Sr2Cu3Ga4Ge in P-4m2 | DFT (r2SCAN) | average Bader charge of Sr: 1.36 e | average Bader charge of Cu: -0.49 e | average Bader charge of Ga: -0.18 e | average Bader charge of Ge: -0.55 e
Hf4Ru3Ir in I4/mmm | DFT (r2SCAN) | average Bader charge of Hf: 1.62 e | average Bader charge of Ru: -1.48 e | average Bader charge of Ir: -2.05 e